Calculations on thermal ALD of Mo on Mo(110) using MoO2I2 and Zn(C2H5)2 (doses: 10 Pa for 2 s then 100 Pa for 10 s, with 5 s purges) with a mean-field microkinetic model on r2SCAN+rVV10//rev-vdW-DF2 (worse than guessing on published processes) (remark: this model missed its lab check; saturation is unsure, as dense layers rebuild the surface; no growth of Mo, with solid C favoured; that may be false, as this functional puts deposition too far uphill; not yet steady) yield a net Mo growth per cycle (400 °C) of 0.00 atoms/nm².